the HF/Pt(111) adsorption system was studied in r²SCAN+rVV10//rev-vdW-DF2 (remark: the same calculation in rev-vdW-DF2 missed its lab check on binding energies), where its harmonic ΔG_ads at 200 °C, 10 Pa equals 0.60 eV, its harmonic ΔG_ads at 300 °C, 10 Pa equals 0.77 eV and its harmonic ΔG_ads at 400 °C, 10 Pa equals 0.93 eV.

gaseous BHEt (name: ethylhydridoboron) was studied in CCSD(T)//ωB97X-D3(BJ) (remark: not checked against measurements; a ground state's spin is unsure), where its adiabatic electron affinity Eea equals 0.23 eV and its VDE of the anion equals 0.46 eV.

ZrO2 in the tetragonal P42/nmc structure with Nd replacing 6.25% of the cations, charge-balanced by vacancies on 1.56% of the O sites (in-plane lattice fixed to the polar phase's (111) plane at 0% biaxial strain, most stable orientation of this phase, one Zr30Nd2O63 special quasirandom structure) was studied in DFT (LDA) (remark: not checked against measurements), where its direction-averaged optical permittivity equals 5.52.

tetragonal (P42/nmc) ZrO2 co-doped with Gd on 6.25% and Ce on 3.12% of the cation sites, with compensating vacancies on 1.56% of the O sites (stress-free, Zr29Gd2CeO63 SQS supercell, one configuration) was studied in DFT (LDA) (remark: not checked against measurements), where its direction-averaged optical permittivity equals 5.60.

Within DFT (r2SCAN), the Os-rich antiphase boundary on (2 1 0) with displacement vector 1/2[1 -1 1] in CsCl-type OsAl is found to have a largest interstitial site radius, center to nearest nucleus of 1.75 Å.

missing O atom near the interface of amorphous SiO2 with amorphous InGaZnO4 (0.3 Å into the amorphous SiO2 from interface 1, total charge 0, reaction: the O vacancy + H2 → 2 H on its cations) was studied in RPBE (remark: one path at one site in one model; may include a change elsewhere in the stack; not checked against measurements), where its barrier for the forward reaction equals 1.19 eV, its barrier height for the reverse reaction equals 1.71 eV and its reaction energy, ΔE equals -0.52 eV.

a wurtzite-type Al0.67Sc0.33N(0001) capacitor with Ti-terminated TiN(111) electrodes at zero bias (8 cation planes thick, ordered alloy with zigzag chains of the rarer cation, rock-salt TiN strained to fit the film, abrupt single-domain model, with 2/3 N added for each outermost cation at its top interface, at the top electrode) was studied in TASK on r²SCAN+rVV10 geometries (remark: the same calculation in r2SCAN+rVV10 missed its lab check; the electrode is strained by up to 5.6%; an electrode reconstructed; includes any change in the interface's bonding), where its ferroelectric modulation of the electron barrier height (polarisation away from minus towards the electrode) equals 0.10 eV.

Within PBEsol ΔSCF on r²SCAN+rVV10 geometries, a C atom (in C12H33N4Zr; bonded to 2 H, N and C; C-N 1.45 Å, C-C 1.53 Å; one of 3 alike) of reacted Zr(NEtMe)4 (turned into C12H33N4Zr (with H from the slab, on O)) on α-quartz SiO2(0001) with 9.7 geminal silanols per nm² (coverage 0.70 per nm²) (remark: not checked against measurements; other products may be lower) is found to have a core-level C 1s binding-energy shift (relative to C bonded to 2 H, N and C in gaseous Zr(NEtMe)4) of -0.10 eV.

Within transition-state theory on ωB97M-V//r²SCAN+rVV10, the reaction Ru(EtCp)* + H2 → RuH(EtCp)* + H* (with that H on an atom that held the fragment) on a-HfO2 (6.7 OH/nm²) after the reaction O-H* + Ru(EtCp)2 → O-Ru(EtCp)* + EtCpH (1.19 nm² surface unit cell, gas-phase pressure of 10 Pa) (remark: not checked against measurements; one patch of a glass that a learned potential made; the adsorbed molecule has a nearly broken bond; the product can fall back, so it assumes a further step that takes 1 s; the reference surface relaxed to a lower form; with estimated vibrations) is found to have a log₁₀ of the net reaction rate per surface site (s⁻¹) at 150 °C, side reactions ignored of -17.6, a log₁₀ of the net reaction rate per surface site (s⁻¹) at 250 °C, side reactions ignored of -16.2, a log₁₀ of the net reaction rate per surface site (s⁻¹) at 350 °C, side reactions ignored of -15.3 and a log₁₀ of the net reaction rate per surface site (s⁻¹) at 450 °C, side reactions ignored of -14.7.

the gas-phase dissociative ionization e⁻ + SiF2BrI → SiFBrI⁺ + F + 2 e⁻ was studied in PBE0-D3(BJ)//ωB97X-D3(BJ) (remark: not checked against measurements), where its thermochemical threshold at 0 K equals 14.07 eV.

B2H6 on clean Co(0001) (coverage 1.19 per nm², reacted: split into B2H5 (on Co) and H (on Co), 2 B-H bonds opened) was studied in vdW-DF2 (remark: the same calculation in r2SCAN+rVV10 missed its lab check), where its energy change on reactive adsorption of the gas-phase molecule (negative if exothermic) equals -0.71 eV.

Within r²SCAN+rVV10//rev-vdW-DF2, CH3* on Rh(111) (in-plane cell area 1.01 nm²) (remark: the slab's lower magnetic state isn't used) is found to have an integral adsorption energy per adsorbate at 1.0 nm⁻² (negative if bound) of -2.13 eV, an integral adsorption energy per adsorbate at 3.0 nm⁻² (negative if bound) of -2.09 eV, an integral adsorption energy per adsorbate at 6.0 nm⁻² (negative if bound) of -2.02 eV, an integral adsorption energy per adsorbate at 7.0 nm⁻² (negative if bound) of -2.01 eV, an integral adsorption energy per adsorbate at 7.9 nm⁻² (negative if bound) of -1.99 eV and an integral adsorption energy per adsorbate at 8.9 nm⁻² (negative if bound) of -1.89 eV.

[SnCl2(OH)4]²⁻(aq) (octahedrally coordinated, singlet spin state) was studied in B3LYP-D4/C-PCM with no outer waters, where its tin–chlorine bond length equals 2.573 Å, its d_min(Sn–OH) equals 2.061 Å and its greatest tin–oxygen distance to coordinated OH⁻ equals 2.069 Å.

Within PBE0-D3(BJ), gaseous Sn(OtBu)4 is found to have an interatomic distance between the central tin atom and the oxygen atom of the ligand of 1.950 Å, an intrinsic atomic orbital charge on the central Sn of 1.77 e and a net Bader charge on the Sn center of 2.46 e.

Interstitial O in Ag [Fm-3m] (under 1 bar of O2, if no compound forms) was studied in PBEsol on rescaled r²SCAN geometries (remark: the same calculation in r2SCAN missed its lab check on heats of solution), where its log10 of the equilibrium concentration of dissolved O in atoms per host atom at 100 °C equals -8.2, its log10 of the equilibrium concentration of dissolved O in atoms per host atom at 400 °C equals -6.5 and its log10 of the equilibrium concentration of dissolved O in atoms per host atom at 800 °C equals -5.6.

Within HSE06 on r²SCAN+rVV10 geometries, Ti-doped polar orthorhombic Hf0.5Zr0.5O2 (Pca2₁) with Ti on 6.25% of cation sites ((001) film, biaxial strain ε = +1%, one Hf15Zr15Ti2O64 quasirandom cell, lowest-lying unconstrained +P to −P path found, 32 f.u.) is found to have a computed band-gap energy (at the transition state) of 4.7 eV.

Within r²SCAN+rVV10, wurtzite AlN alloyed with Mg and Sn at 25% and 25% of the cation sites, respectively (zero pressure, one Al24Mg12Sn12N48 SQS, single-domain state) (remark: this method missed its lab check) is found to have a piezoelectric coefficient d33 of 8.1 pm/V, a piezoelectric coefficient d31 of -3.4 pm/V, a piezoelectric coefficient d15 of -4.6 pm/V and an effective thin-film piezoelectric constant d33,f, clamped in plane, along c of 5.76 pm/V.

solid In(C15H27P2) (C15H27P2 has SMILES CC(C)(C)c1pc(C(C)(C)C)c(C(C)(C)C)[p-]1) (molecular crystal, space group P-1, 2 formula units per primitive cell, an ordered model of a disordered crystal) was studied in rev-vdW-DF2 (remark: this method missed its lab check on differences between like compounds; this functional's sublimation energies depend on the pseudopotentials), where its static sublimation energy without vibrational contributions equals 125.7 kJ mol⁻¹, its estimated sublimation enthalpy ΔH_sub at 298 K (static ΔE_sub − 2RT) equals 120.7 kJ mol⁻¹, its E(unrelaxed isolated molecule) − E(crystal per molecule) equals 129.9 kJ mol⁻¹ and its energy change on relaxing an isolated molecule from its crystal geometry equals -4.2 kJ mol⁻¹.

C interstitial at the coincidence-site-lattice interface between RuAl(110) and Ta-terminated TaN(0001) with the WC structure (area per solute 1.51 nm², supercell with 6:10 surface cells, rotation angle 24.7°, in-plane strains in TaN of 1.6% and -0.5%) was studied in RPBE (remark: the same calculation in r2SCAN missed its lab check; an idealized interface, with no sites tried inside the TaN; a lower, rearranged form isn't counted; the conductor would break within itself first), where its Δ(2γ_int) per solute atom in the Rice-Wang model, solute on the RuAl fracture surface (negative = embrittling) equals 0.17 eV.

Within PBEsol (partly with r²SCAN force constants) + T-matrix and Boltzmann transport, interstitial Zn (Zn_i) in beta-Si3N4 (direction-averaged, defect charge +2, carrier-phonon scattering not included) (remark: the same calculation in r2SCAN missed its lab check on dopants that give free carriers; the defect's scattering is probably a little low; this method makes the pure crystal's conductivity far too high; rough, as an atom is too loosely held to be harmonic) is found to have a lattice heat conductivity for 1 × 10¹⁷ defects per cubic centimetre at 300 K of 163 W/(m K), a κL at 300 K with 1 × 10¹⁸ defects/cm³ of 161 W/(m K), a 300 K lattice thermal conductivity at a defect density of 1E19 cm-3 of 150 W/(m K), a lattice thermal conductivity κL (300 K, 1e20 defects/cm³) of 105 W/(m K) and a lattice thermal conductivity at 300 K for a defect concentration of 1 × 10²¹ cm⁻³ of 41.3 W/(m K).

initially clean MgO(100) with 2.8 adsorbed HF molecules per nm² (surface area of 1.41 nm² per cell) was studied in r²SCAN+rVV10 (remark: a rebuilt layer, which a real surface needn't reach), where its HOMO level of the slab's upper half relative to vacuum equals -6.13 eV and its lowest unoccupied eigenvalue of the upper half of the slab, aligned to the vacuum level equals -1.38 eV.

GaAs (F-43m) with N replacing 1.56% of the As atoms (3.4×10²⁰ cm⁻³) (neutral dopants in a periodic supercell, undoped r2SCAN lattice parameters, without SOC) was studied in LAK on r²SCAN geometries (remark: not checked against measurements), where its energy shift of the top of the valence band on doping, with the cores of the host atoms lined up equals -0.015 eV, its valence-band-edge spectral weight after doping equals 97 % and its percentage contribution of nitrogen to the valence band maximum (VBM) equals 0.6 %.

Within r²SCAN+rVV10//rev-vdW-DF2, the (210) HfSi surface [Pnma, #62] (outer planes as cut: Si2/Si2/Hf2/Hf2 at depths of 0.0/1.7/1.9/2.4 Å, axes: 6.9 × 3.8 × 5.2 Å) (remark: not checked against measurements) is found to have a surface energy (at mid-range chemical potentials) of 2.5 J/m^2.

Within rev-vdW-DF2, CH2C(C)CH* → CHC(C)CH* + H* on Mo(111) (remark: not checked against measurements) is found to have a reaction energy with each species adsorbed separately of -0.18 eV.

Within rev-vdW-DF2, the band of the N-H stretch of weakly hydrogen-bonded NH bonded to three Al (one mode per cell) at the reacting site after the step N-H* + SiMe3(NMe2) → N-SiMe3* + HNMe2 on (10-10) face of AlN whose topmost Al atoms each carry one NH2 and whose topmost N atoms each carry one H (in-plane cell area of 0.9 nm²) (remark: the product may have lower forms) is found to have a vibrational frequency in the harmonic approximation of 3274 1/cm.

Within a collision-limit estimate on r²SCAN-D4//PBE0-D3(BJ), the gas-phase reaction SeH(NH2) → SeH + NH2 (remark: not checked against measurements) is found to have a log10 of an upper bound on the high-pressure rate constant in s⁻¹ at 200 °C of -7.1, a log10 of an upper bound on the high-pressure rate constant in s⁻¹ at 300 °C of -2.9 and a log10 of an upper bound on the high-pressure rate constant in s⁻¹ at 400 °C of 0.1.

Within ωB97M(2)//PBE0-D3(BJ), the gas-phase reaction Te(NEtMe)2 + H2O → Te(NEtMe)(OH) + HNEtMe (remark: not checked against measurements; the barrier from the reactants' complex may be much higher) is found to have a single-step enthalpy of the transition state relative to separated reactants at 298 K of 34.0 kJ mol⁻¹.

a vacuum-separated Hf0.5Zr0.5O2 (101) slab containing 8 cation planes and constructed from the non-centrosymmetric orthorhombic structure (space group Pca2_1) (polarization along c, alternating Hf and Zr planes, 2 O per 37 Å² cell on each surface replaced by 2 F each) was studied in PBEsol on r²SCAN+rVV10 geometries (remark: not checked against measurements; it may have no barrier to the lower form; only metastable), where its vacuum-level shift on going from the negatively to the positively polarised face equals -1.67 eV.

CH3CH(CH3)O* → CH3C(CH3)O* + H* on Ir(111) was studied in r²SCAN+rVV10//rev-vdW-DF2 (remark: the same calculation in rev-vdW-DF2 missed its lab check), where its activation barrier relative to the adsorbed reactant equals 0.25 eV.

Within r²SCAN-D4//ωB97X-D3(BJ), the gas-phase ion-pair formation e⁻ + InH(OMe) → InH⁺ + OCH3⁻ + e⁻ (remark: not checked against measurements) is found to have a thermochemical threshold at 0 K of 8.36 eV.

Within rev-vdW-DF2, IrCp(CO)2 adsorbed on Al/Ir-terminated IrAl(110) (remark: this method missed its lab check) is found to have a surface binding energy of the adsorbate, Eb (negative if bound) of -2.86 eV and an E_f (vs. Ir(s), CH4(g), H2O(g), H2(g)) of 7.47 eV.

Within ωB97M-V/SMD//B3LYP-D4, the third transition state in the aqueous cleavage of the Si-O bond of Si(CH3)(OH)2-OSiH3 (a cluster model of a low-k organosilicate) by two HF (3 further explicit waters, etchant at 1 mol/L, its parts already together, associative path; at this point: Si-O breaks) is found to have a Si(central)–O(leaving) Wiberg index of 0.18, an IAO charge on the central Si atom of 1.86 e and an IAO charge on the leaving O of -0.88 e.